bixbyite In2O3 (Ia-3), Hf on In's site next to interstitial O, in its lowest form at each charge; r²SCAN (remark: the pair may not be bound; not checked against measurements); relaxation volume in charge state +2 with the Fermi level at the valence band maximum: 8.9 Å3; relaxation volume in charge state +2 with the Fermi level at the conduction band minimum: 19.7 Å3
polar orthorhombic HfO₂ (Pca2₁, orthorhombic), Ta–C complex (Ta_Hf–C_O), in its lowest form at each charge; HSE (remark: not checked against measurements); relaxation volume in charge state -1 with the Fermi level at the valence band maximum: 3.0 Å3; relaxation volume in charge state -1 with the Fermi level at the conduction band minimum: 1.6 Å3; rate of change of the formation energy with equibiaxial tensile strain in (001), charge -1, Fermi level at the top of the valence band: -36 meV/%; strain sensitivity of the charged-state formation energy at the VBM, q = -1, uniaxial tensile stress along [100], signed per unit tensile strain: -1 meV/%
wurtzite AlN (P63mc), Si on Al's site next to Ti on Al's site, in its lowest form at each charge; DD-r2SCAN (remark: not checked against measurements); relaxation volume in charge state +1 with the Fermi level at the valence band maximum: 1.4 Å3; relaxation volume in charge state +1 with the Fermi level at the conduction band minimum: 8.4 Å3; rate of change of the formation energy with equibiaxial tensile strain in (001), charge +1, Fermi level at the top of the valence band: 18 meV/%; strain derivative of the defect formation energy for uniaxial stress along [100] (tensile strain positive), charge state +1, EF at the VBM, minimum over defect orientations: -12 meV/%; max ∂E_form/∂ε for [100] uniaxial stress, tension positive, maximum taken over orientations, charge state q = +1, εF = VBM: 23 meV/%
MgO, Re dopant on a Mg site (Re_Mg), in its lowest form at each charge; DD-r2SCAN (remark: not checked against measurements); defect relaxation volume for q = 0: 3.8 Å3
argutite (GeO₂), Ga–Ga complex (Ga_Ge–Ga_Ge), in its lowest form at each charge; HSEsol (remark: the pair may not be bound; not checked against measurements); relaxation volume in charge state -2 with the Fermi level at the valence band maximum: 6.8 Å3; relaxation volume in charge state -2 with the Fermi level at the conduction band minimum: -9.8 Å3; rate of change of the formation energy with equibiaxial tensile strain in (001), charge -2, Fermi level at the top of the valence band: -137 meV/%; strain sensitivity of the charged-state formation energy at the VBM, q = -2, uniaxial tensile stress along [100], signed per unit tensile strain: -36 meV/%
anatase TiO₂, interstitial Au atom (Auᵢ), in the lowest form on its migration path; r²SCAN (remark: not checked against measurements); relaxation volume in charge state +3 with the Fermi level at the valence band maximum: 15.1 Å3; relaxation volume in charge state +3 with the Fermi level at the conduction band minimum: 13.5 Å3
rutile SnO2 (P42/mnm), Sb on Sn's site next to a vacancy of O, in its lowest form at each charge; r²SCAN (remark: not checked against measurements); relaxation volume in charge state +1 with the Fermi level at the valence band maximum: 0.9 Å3; relaxation volume in charge state +1 with the Fermi level at the conduction band minimum: 9.5 Å3; rate of change of the formation energy with equibiaxial tensile strain in (001), charge +1, Fermi level at the top of the valence band: -33 meV/%; strain sensitivity of the charged-state formation energy at the VBM, q = +1, uniaxial tensile stress along [100], signed per unit tensile strain: -7 meV/%
CaF2 (Fm-3m), interstitial Ni, in the lowest form on its migration path; GGA-PBEsol (remark: not checked against measurements); defect relaxation volume for q = 0: 22.8 Å3
bixbyite Sc₂O₃, F–F complex (F_O–F_O), in its lowest form at each charge; HSE (remark: not checked against measurements); relaxation volume in charge state -1 with the Fermi level at the valence band maximum: 7.7 Å3; relaxation volume in charge state -1 with the Fermi level at the conduction band minimum: 6.4 Å3
monoclinic ZrO₂ (P2₁/c, monoclinic), F–Ca complex (F_O–Ca_Zr), in its lowest form at each charge; HSE (remark: not checked against measurements); relaxation volume in charge state -1 with the Fermi level at the valence band maximum: 7.1 Å3; relaxation volume in charge state -1 with the Fermi level at the conduction band minimum: 7.7 Å3; rate of change of the formation energy with equibiaxial tensile strain in (001), charge -1, Fermi level at the top of the valence band: -145 meV/%; strain sensitivity of the charged-state formation energy at the VBM, q = -1, uniaxial tensile stress along [100], signed per unit tensile strain: -83 meV/%
GaN, vacancy–Sn complex (V_Ga–Sn_Ga), in its lowest form at each charge; r²SCAN (remark: not checked against measurements); relaxation volume in charge state -1 with the Fermi level at the valence band maximum: 7.7 Å3; relaxation volume in charge state -1 with the Fermi level at the conduction band minimum: 1.9 Å3; rate of change of the formation energy with equibiaxial tensile strain in (001), charge -1, Fermi level at the top of the valence band: -144 meV/%; strain derivative of the defect formation energy for uniaxial stress along [100] (tensile strain positive), charge state -1, EF at the VBM, minimum over defect orientations: -69 meV/%; max ∂E_form/∂ε for [100] uniaxial stress, tension positive, maximum taken over orientations, charge state q = -1, εF = VBM: -31 meV/%
GaP, H–S complex (Hᵢ–S_P), in its lowest form at each charge; r²SCAN (remark: not checked against measurements); defect relaxation volume for q = 0: 6.3 Å3; rate of change of formation energy with (001) in-plane biaxial tensile strain at charge 0: -40 meV/%; strain derivative of the defect formation energy for uniaxial stress along [110] (tensile strain positive), charge state 0, minimum over defect orientations: -27 meV/%; rate of change of the formation energy with uniaxial-stress tensile strain along [110], q = 0, highest value over orientations: -11 meV/%
α-Al₂O₃ (R3̄c, rhombohedral), Zn–Mg complex (Zn_Al–Mg_Al), in its lowest form at each charge; DD-r2SCAN (remark: not checked against measurements); defect relaxation volume for q = 0: 10.4 Å3
4H-SiC (P6₃mc, hexagonal), N–Mg complex (N_C–Mg_Si), in its lowest form at each charge; HSE (remark: not checked against measurements); defect relaxation volume for q = 0: 4.3 Å3; rate of change of formation energy with (001) in-plane biaxial tensile strain at charge 0: -119 meV/%; strain derivative of the defect formation energy for uniaxial stress along [100] (tensile strain positive), charge state 0, minimum over defect orientations: -80 meV/%; rate of change of the formation energy with uniaxial-stress tensile strain along [100], q = 0, highest value over orientations: -1 meV/%
CdTe, interstitial B atom (Bᵢ), in the lowest form on its migration path; HSE (remark: not checked against measurements); relaxation volume in charge state +3 with the Fermi level at the valence band maximum: 66.6 Å3; relaxation volume in charge state +3 with the Fermi level at the conduction band minimum: 107.9 Å3
zinc-blende InP (F-43m), C on P's site next to P on In's site, in its lowest form at each charge; r²SCAN; defect relaxation volume for q = 0: -35.5 Å3; minimum dE_f/dε over defect orientations for biaxial tensile strain in the (001) plane, charge state 0: 138 meV/%; biaxial strain coefficient of the defect formation energy ((001) plane, tensile positive), highest value over all orientations, charge state 0: 138 meV/%; strain derivative of the defect formation energy for uniaxial stress along [110] (tensile strain positive), charge state 0, minimum over defect orientations: 58 meV/%; rate of change of the formation energy with uniaxial-stress tensile strain along [110], q = 0, highest value over orientations: 79 meV/%
rhombohedral LaAlO3 (R-3c), F on O's site next to Mg on Al's site, in its lowest form at each charge; DD-r2SCAN (remark: rough, as the host's stress is far from linear; not checked against measurements); relaxation volume in charge state +2 with the Fermi level at the valence band maximum: 8.9 Å3; relaxation volume in charge state +2 with the Fermi level at the conduction band minimum: 6.2 Å3
ZrSiO₄ (I4₁/amd, tetragonal), F–Al complex (F_O–Al_Si), in its lowest form at each charge; HSEsol (remark: not checked against measurements); relaxation volume in charge state -1 with the Fermi level at the valence band maximum: 8.9 Å3; relaxation volume in charge state -1 with the Fermi level at the conduction band minimum: 4.8 Å3
beta-Ga₂O₃ (C2/m, monoclinic), Zn–Zn complex (Zn_Ga–Zn_Ga), in its lowest form at each charge; r²SCAN (remark: the pair may not be bound; not checked against measurements); relaxation volume in charge state -2 with the Fermi level at the valence band maximum: 6.1 Å3; relaxation volume in charge state -2 with the Fermi level at the conduction band minimum: -8.3 Å3; rate of change of the formation energy with equibiaxial tensile strain in (001), charge -2, Fermi level at the top of the valence band: -91 meV/%; strain sensitivity of the charged-state formation energy at the VBM, q = -2, uniaxial tensile stress along [100], signed per unit tensile strain: -26 meV/%
HfSiO₄ (I4₁/amd, tetragonal), interstitial Zr atom (Zrᵢ), in the lowest form on its migration path; GGA-PBEsol (remark: not checked against measurements); relaxation volume in charge state +2 with the Fermi level at the valence band maximum: 14.8 Å3; relaxation volume in charge state +2 with the Fermi level at the conduction band minimum: 22.1 Å3
zinc-blende AlAs (F-43m), Si on Al's site next to a vacancy of Al, in its lowest form at each charge; DD-r2SCAN (remark: not checked against measurements); relaxation volume in charge state -1 with the Fermi level at the valence band maximum: -13.6 Å3; relaxation volume in charge state -1 with the Fermi level at the conduction band minimum: -10.7 Å3; lower bound over defect orientations of the formation energy change per unit tensile biaxial strain in the (001) plane, charge -1, Fermi level at VBM: 59 meV/%; (dE_f/dε_∥)_max over orientations, (001) biaxial strain, tension positive, q = -1, EF = E_VBM: 81 meV/%; strain derivative of the defect formation energy for uniaxial stress along [110] (tensile strain positive), charge state -1, EF at the VBM, minimum over defect orientations: 5 meV/%; max ∂E_form/∂ε for [110] uniaxial stress, tension positive, maximum taken over orientations, charge state q = -1, εF = VBM: 60 meV/%
wurtzite BeO, vacancy–Mg complex (V_Be–Mg_Be), in the lowest form on its migration path; GGA-PBEsol (remark: a rival form or path lies close; not checked against measurements); relaxation volume in charge state -2 with the Fermi level at the valence band maximum: 13.5 Å3; relaxation volume in charge state -2 with the Fermi level at the conduction band minimum: -1.9 Å3
diamond-cubic Ge (Fd-3m), Al on Ge's site next to interstitial H, in its lowest form at each charge; DD-r2SCAN; defect relaxation volume for q = 0: 12.2 Å3; minimum dE_f/dε over defect orientations for biaxial tensile strain in the (001) plane, charge state 0: -75 meV/%; biaxial strain coefficient of the defect formation energy ((001) plane, tensile positive), highest value over all orientations, charge state 0: -71 meV/%; strain derivative of the defect formation energy for uniaxial stress along [110] (tensile strain positive), charge state 0, minimum over defect orientations: -44 meV/%; rate of change of the formation energy with uniaxial-stress tensile strain along [110], q = 0, highest value over orientations: -29 meV/%
PtAl₂ (Fm3̄m, cubic), interstitial C atom (Cᵢ), another low site, C takes a site of Pt and pushes that atom out, C next to 6 Al, host Pt displaced off the lattice sites, 0.60 Å from the nearest ideal Pt site; r²SCAN (remark: rough, from a coarse k-mesh); relaxation volume: -5.6 Å3
BN (F-43m), S on N's site next to a vacancy of B, in its lowest form at each charge; HSE (remark: not checked against measurements); relaxation volume in charge state -1 with the Fermi level at the valence band maximum: 6.2 Å3; relaxation volume in charge state -1 with the Fermi level at the conduction band minimum: 5.7 Å3; rate of change of the formation energy with equibiaxial tensile strain in (001), charge -1, Fermi level at the top of the valence band: -244 meV/%; strain derivative of the defect formation energy for uniaxial stress along [110] (tensile strain positive), charge state -1, EF at the VBM, minimum over defect orientations: -224 meV/%; max ∂E_form/∂ε for [110] uniaxial stress, tension positive, maximum taken over orientations, charge state q = -1, εF = VBM: -23 meV/%
Ta (P4₂/mnm, tetragonal), interstitial H atom (Hᵢ), another low site, H next to 4 Ta, 1.87 Å from the nearest ideal Ta site; r²SCAN (remark: rough, from a coarse k-mesh); relaxation volume: 2.4 Å3
GaAs, Si–Ga complex (Si_As–Ga_As), in its lowest form at each charge; r²SCAN (remark: the spin is unsure); defect relaxation volume for q = 0: 3.4 Å3; minimum dE_f/dε over defect orientations for biaxial tensile strain in the (001) plane, charge state 0: -63 meV/%; biaxial strain coefficient of the defect formation energy ((001) plane, tensile positive), highest value over all orientations, charge state 0: 52 meV/%; strain derivative of the defect formation energy for uniaxial stress along [110] (tensile strain positive), charge state 0, minimum over defect orientations: -65 meV/%; rate of change of the formation energy with uniaxial-stress tensile strain along [110], q = 0, highest value over orientations: 65 meV/%
RhSi (Pnma, orthorhombic), Arᵢ migration, at rest Ar takes a site of Si and pushes that atom out, at the highest saddle for diffusion along [010], Ar next to 2 Rh and 3 Si, host Si displaced off the lattice sites; r²SCAN (remark: rough, from a coarse k-mesh); relaxation volume: 28.5 Å3
Au (Fm3̄m, cubic), Fᵢ migration, at the highest saddle for diffusion in three dimensions, F next to 7 Au; r²SCAN (remark: rough, from a coarse k-mesh); relaxation volume: 18.1 Å3
Cu2O (Pn-3m), N on O's site next to N on O's site, in its lowest form at each charge; r²SCAN (remark: not checked against measurements); relaxation volume in charge state -1 with the Fermi level at the valence band maximum: -2.9 Å3; relaxation volume in charge state -1 with the Fermi level at the conduction band minimum: -5.8 Å3
rock-salt TaC, Nb dopant on a Ta site (Nb_Ta); r²SCAN (remark: not checked against measurements); relaxation volume: 0.3 Å3; biaxial strain coefficient of the formation energy, (001) plane, tensile strain positive: -11 meV/%; slope of defect formation energy vs. axial tensile strain, uniaxial stress in the [100] direction: -5 meV/%
CoSi (P2₁3, cubic), one He atom captured by the Co monovacancy, He next to 7 Si and 6 Co; r²SCAN (remark: rough, from a coarse k-mesh); relaxation volume: 1.1 Å3